Within rev-vdW-DF2, the band of the O-H stretch of hydrogen-bonded OH bonded to Hf and Si (one mode per cell) at the reacting site before the step O-HfCl3* + glycol → O-HfCl2(OCH2CH2OH)* + HCl (earlier: HfCl4 binds at O-H and loses Cl as HCl) on hydroxylated α-cristobalite SiO2(101) (single silanols, 4.9 OH/nm²) (1.6 nm² cell) (remark: not checked against measurements) is found to have an infrared intensity (per cell, field normal to the surface) of 0.4 km/mol.